At the r²SCAN level, Ca2PtTiO6 [P21/c] shows a computed bandgap of 1.23 eV.
According to r²SCAN with spin-orbit coupling, Cd5TeSe4 [No. 82] has an energy gap at the r²SCAN level with spin–orbit interaction of 0.92 eV.
At the r²SCAN level, CdGe2O5 [No. 2] shows an enthalpy of formation of -1.71 eV atom⁻¹.
According to r²SCAN, the yttrium gallium antimonide Y5Ga2Sb2 [No. 64] has an enthalpy of formation of -1.01 eV atom⁻¹.
At the band alignment (HSE06, as a correction to r²SCAN+U+rVV10) level, the (121) face of erbium chromium oxide ErCrO3 [No. 62] (remark: about 0.4 eV less on a face of like energy; 4f levels left out) shows a HSE06 hole injection barrier from CdTe at the lowest-energy surface of 1.11 eV and a HSE06 limiting barrier height for carriers from CdTe of 1.11 eV.
At the GGA-PBEsol level, Sc2InC MAX phase shows a calculated density of 4.98 g/cc, a formation energy ΔE_cp relative to the most competing phases of 23 meV per atom and an electronic density of states at the Fermi level N(E_F) of 0.47 per eV per atom.
According to r²SCAN, Ca2Ge3O8 [No. 12] has a modulus of rigidity (G) of 64 GPa and a modulus of elasticity of 168 GPa.
At the r²SCAN+rVV10 level, weberite-type Y3TaO7 [No. 20] shows a bulk modulus B_0 of 150 GPa.